BaCdF4 in R-3m was studied in PET-MAD-S 1.6 (machine-learned potential), where its VRH shear modulus G equals 12.87 GPa, its E$_{VRH}$ equals 36.55 GPa, its C$_{11}$ equals 84.72 GPa, its C$_{12}$ equals 76.36 GPa, its C$_{13}$ equals 61.08 GPa and its C$_{33}$ equals 125.0 GPa.
Within PET-OMAD-S (machine-learned potential), Ba$_{5}$Ge$_{3}$H in I4/mcm, tetragonal is found to have a VRH shear modulus G of 10.52 GPa, an E$_{VRH}$ of 27.59 GPa, a C$_{11}$ of 40.85 GPa, a C$_{12}$ of 15.77 GPa, a C$_{13}$ of 18.55 GPa and a C$_{33}$ of 33.29 GPa.